crystal, space group, case, method, result
CrMo3C2N2, P3m1, "neutral Mo vacancy (next to 6 C), 32-atom cell", TASK, mean density of states in a window of roughly ±0.4 eV centred on EF 0.281 states/eV per atom
(100)-oriented AgCl7Rb2 surface, C2/m, 10.0 Å film, HISS, ionization potential (IP) 7.34 eV